Simulation summary

PBEsol+DMFT predicts that HfV2WN4 (Pmm2) (on the lattice of HfNb2WN4) has a largest long-lived d-shell local moment in the paramagnetic state of 0.504 μ_B, a max. instantaneous d moment of 1.777 μ_B and a quasiparticle mass renormalization of 1.523.

PBEsol+DMFT gives Ni4LuGe (F-43m, No. 216) a largest long-lived d-shell local moment in the paramagnetic state of 0.107 μ_B, a max. instantaneous d moment of 1.018 μ_B and a quasiparticle mass renormalization of 1.454.

PBEsol+DMFT predicts that CrB-type TiB has a largest long-lived d-shell local moment in the paramagnetic state of 0.094 μ_B, a max. instantaneous d moment of 1.574 μ_B and a quasiparticle mass renormalization of 1.140.

PBEsol+DMFT predicts that Pd2Fe2Cr (I4/mmm, No. 139) (at 1.5 GPa) has a largest long-lived d-shell local moment in the paramagnetic state of 2.371 μ_B and a max. instantaneous d moment of 3.051 μ_B.

PBEsol+DMFT predicts that NiPt2Fe (P4/mmm, No. 123) (-2.25% uniaxial strain along [001], other dimensions held) has a largest long-lived d-shell local moment in the paramagnetic state of 2.768 μ_B and a max. instantaneous d moment of 2.942 μ_B.

PBEsol+DMFT gives Mn3Al2Hf (P4/mmm, No. 123) (+1.8% shear strain between [100] and [001]) a largest long-lived d-shell local moment in the paramagnetic state of 2.821 μ_B and a max. instantaneous d moment of 3.135 μ_B.

PBEsol+DMFT predicts that MoNa2Br6 (R-3, No. 148) (-4.5% uniaxial strain along [11-20]) has a largest long-lived d-shell local moment in the paramagnetic state of 1.925 μ_B, a max. instantaneous d moment of 2.362 μ_B and a quasiparticle mass renormalization of 3.349.

PBEsol+DMFT predicts that GaCoBa2 (R3m, No. 160) has a largest long-lived d-shell local moment in the paramagnetic state of 0.366 μ_B, a max. instantaneous d moment of 1.449 μ_B and a quasiparticle mass renormalization of 1.272.

PBEsol+DMFT gives RhPdYMg (F-43m, No. 216) a largest long-lived d-shell local moment in the paramagnetic state of 0.025 μ_B, a max. instantaneous d moment of 1.074 μ_B and a quasiparticle mass renormalization of 1.039.

PBEsol+DMFT gives AlGaTi4N2 (P-6m2, No. 187) a largest long-lived d-shell local moment in the paramagnetic state of 0.092 μ_B, a max. instantaneous d moment of 1.554 μ_B and a quasiparticle mass renormalization of 1.169.

PBEsol+DMFT predicts that Pb3NbTi2Mg6 (C2/m, No. 12) has a largest long-lived d-shell local moment in the paramagnetic state of 0.843 μ_B, a max. instantaneous d moment of 1.932 μ_B and a quasiparticle mass renormalization of 1.621.

PBEsol+DMFT gives Ba2NiGe (R3m) a largest long-lived d-shell local moment in the paramagnetic state of 0.079 μ_B, a max. instantaneous d moment of 0.939 μ_B and a quasiparticle mass renormalization of 1.129.